vacant O site near the interface of (001)-oriented monoclinic HfO2 on amorphous SiO2, 6.2 Å into the amorphous SiO2 from interface 2, at a site bonded to 2 Si by HSE06 hybrid DFT (remark: one site in one model; includes a wider rearrangement of the stack; not converged with the cell's size; this method missed its lab check) => transition level above valence band of monoclinic HfO2 (+2/0) 2.71 eV, transition level below conduction band of monoclinic HfO2 (+2/0) 2.97 eV, transition level above valence band of amorphous SiO2 (+2/0) 3.31 eV, transition level below conduction band of amorphous SiO2 (+2/0) 4.17 eV